First-principles data

Σ5 (310)[001] symmetric tilt grain boundary in CsCl-type RhAl; DFT-r2SCAN (remark: not checked against measurements); work of separation: 3.50 J/m²
hcp Ru(0001)/28.1 O atoms per nm²/hcp Ru(0001) junction, layers listed bottom to top, close-packed directions aligned; RPBE (remark: the same calculation in r2SCAN missed its lab check; an idealized interface; a small or negative work is unsure; a lower structure may exist); work of separation (at the weakest cut): -0.09 J/m²
Σ29 (730)[001] symmetric tilt grain boundary in bcc Fe; RPBE (remark: not checked against measurements); work of separation: 2.90 J/m²
Σ77 (645)[11-2] symmetric tilt grain boundary in fcc Ir; DFT-PBEsol (remark: not checked against measurements); work of separation: 4.32 J/m²
the CsCl-type NiAl(110) / 3.4 F atoms per nm² / CsCl-type NiAl(110) junction, listed from the bottom up, close-packed rows parallel; DFT-PBEsol (remark: the same calculation in r2SCAN missed its lab check; an idealized interface; the parted faces rebuild); work of separation (at the weakest cut): 3.10 J/m²
O-decorated interface (27.8 O/nm²) between two Si-terminated fluorite CoSi2(111) crystals, sequence from the lowest layer up, close-packed rows parallel, top and bottom leads aligned; RPBE (remark: the same calculation in r2SCAN missed its lab check; an idealized interface; the parted faces rebuild; a lower structure may exist); work of separation (at the weakest cut): 0.74 J/m²
[1-10]-axis Σ3 (11-1)/(-1-15) asymmetric tilt CSL boundary in Mo (bcc); DFT-PBEsol (remark: not checked against measurements); work of separation: 5.83 J/m²
Σ19 (331)[1-10] symmetric tilt grain boundary in rock-salt TiN; RPBE (remark: not checked against measurements); work of separation: 2.03 J/m²
the Σ19 (331)[1-10] symmetric tilt grain boundary in bcc W; RPBE (remark: not checked against measurements); work of separation: 4.22 J/m²
(11-20) twin boundary in WC-type MoP; DFT-PBEsol (remark: not checked against measurements); work of separation: 4.50 J/m²
Σ = 13, (320)[001] symmetrical tilt boundary in f.c.c. Al; DFT-PBEsol (remark: not checked against measurements); work of separation: 1.87 J/m²
bcc Mo(110) / 7.5 C atoms per nm² / CsCl-type NiAl(110) junction, bottom layer named first, 9:6 surface-cell coincidence, residual strain ≤ 2.5%, close-packed rows at 16° to those of the preceding crystal; DFT-PBEsol (remark: the same calculation in r2SCAN missed its lab check; an idealized interface); work of separation (at the weakest cut): 3.36 J/m²